{"formula": "CoNiGeSi", "sg": "Pmc21, No. 26", "xc": "PET-OMat-S (machine-learned potential)", "remark": "without LO-TO splitting", "top optical phonon [cm⁻¹]": 384}